Simulation summary

## (0001)-oriented β-Si₃N₄ capped with F and NH at respective areal densities of 6.0 and 6.0 per nm², etch step (*N)2(*NH)SiF + HF(g) + NH3(g) → (*N)(*NH)SiF2 + *NH + NH3(g) (HF breaking the Si-N back bond (to *N), with NH3 as the proton's relay), cell area 1.50 nm²
rev-vdW-DF2//r²SCAN+rVV10 results
remark: not checked against measurements
E_coads (both molecules before reaction, negative when bound): -1.16 eV

## hydroxylated α-cristobalite SiO₂(101) with 4.9 single silanols per nm², reaction O-Mn(EtCp)* + H2O + H2O → O-Mn(OH)* + EtCpH + H2O (co-reactant's ligand exchange; following O-H* + Mn(EtCp)2 → O-Mn(EtCp)* + EtCpH; the grafted Mn is bonded to one O and one OH of the surface), 1.63 nm² supercell
r²SCAN+rVV10 results
remark: not checked against measurements
pre-reaction co-adsorption energy of both molecules, negative for binding: -1.79 eV
reaction energy after desorption of the gaseous product, relative to the separated reactants: 0.23 eV
reaction energy to the adsorbed product state, referenced to the separated reactants, before desorption: -1.67 eV
ΔE_des for release of both gas-phase products: 1.90 eV